1. FeSe, nanosheet, in-plane εxx = εyy = +0.5%: DFT (PBEsol) (remark: doubtful) density of states N(E) averaged over approximately EF ± 0.2 eV 0.690 states/eV per atom, strain energy 0.385 meV atom⁻¹, mean in-plane stress (σxx + σyy)/2 (negative in compression) 0.431 N/m
2. rhombohedral AlYO3 [#167], uniaxial strain ε = -2.4% along [0001]: HSE06@PBE computed bandgap 6.93 eV
3. GeC [Pm]: AM05 computed bandgap 0.00 eV
4. hexagonal YBaSiH [#187]: DFT (PBEsol) volume 24.2 A^3/atom